Calculated properties

When Co2RhNiP2 in P-62m is calculated with SevenNet-l3i5 (machine-learned potential), the heat of formation is -0.5 eV per atom.
When Rb3Mg2FeF9 in No. 194 is calculated with PBE+U, the heat of formation is -3.3 eV per atom.
We ran DFT-PBEsol on SnGe3Se4 in No. 12 and found that its heat of formation is -0.3 eV per atom.
When SnSi3C2Ge2 in No. 25 is calculated with DFT-PBEsol, the heat of formation is 0.3 eV per atom.
When Ca3Hf3Si2C2 in No. 115 is calculated with DFT-PBEsol, the heat of formation is -0.2 eV per atom.
We ran PET-OMat-S (machine-learned potential) on NbRuCoNi in No. 47 and found that its heat of formation is -0.2 eV per atom.
When scandium orthoniobate in No. 115 is calculated with DFT-PBE, the heat of formation is -2.9 eV per atom.
We ran DFT-PBEsol on TiSiN2O in No. 9 and found that its heat of formation is -1.8 eV per atom.
When TiCrAlC in P3m1 (P3m1 order with 33% unlike pairs) is calculated with DFT-PBEsol, the heat of formation is -0.5 eV per atom.
When HfWN2 in No. 187 is calculated with DFT-PBE, the heat of formation is -0.9 eV per atom.
When PtMo3Te8 in Pmm2 is calculated with SCAN (remark: doubtful: it includes the strain energy of another functional's geometry), the heat of formation is -0.2 eV per atom.
We ran SevenNet-l3i5+D3(BJ) (machine-learned potential) on rutile GeO2 in P42/mnm and found that its heat of formation is -1.7 eV per atom. In experiments on it, the formation enthalpy is -2 eV/atom (α, tetragonal).
We ran PBE+U on PdCrAsO4 in C2/c and found that its heat of formation is -1.4 eV per atom.
We ran SevenNet-l3i5 (machine-learned potential) on MnSb in P63/mmc (started as wurtzite) and found that its heat of formation is 0.2 eV per atom. When it is measured, the formation enthalpy is -27.2 kJ/mol, or -0.141 eV/atom (hexagonal, 298 K).
We ran DFT (LDA) on AlGaB2N4 in No. 111 and found that its heat of formation is -1.1 eV per atom.
When Y2MnFeO6 in Fm-3m is calculated with DFT-PBE, the heat of formation is -2.3 eV per atom.
We ran PBE+D3 on CdZnTe2 in No. 156 and found that its heat of formation is -0.4 eV per atom.
We ran DFT-PBEsol on La2ReO5 in No. 85 and found that its heat of formation is -2.9 eV per atom.
We ran DFT (LDA) on Hf2V in P-3m1 (remark: doubtful: it includes the strain energy of another functional's geometry) and found that its heat of formation is 0.2 eV per atom.
We ran DFT-PBEsol on MgZn2Te3 in P63mc and found that its heat of formation is -0.5 eV per atom.
We ran r2SCAN+rVV10 on Zr5S8Se2 in No. 164 (remark: doubtful: it includes the strain energy of another functional's geometry) and found that its heat of formation is -1.8 eV per atom.
When PbB2CGe in No. 46 is calculated with DFT-r2SCAN (remark: doubtful: it includes the strain energy of another functional's geometry), the heat of formation is 0.6 eV per atom.
We ran DFT-PBEsol on Ca2TiPbO6 in No. 123 and found that its heat of formation is -2.3 eV per atom.
We ran DFT-PBEsol on WTiRu2O8 in No. 10 and found that its heat of formation is -1.8 eV per atom.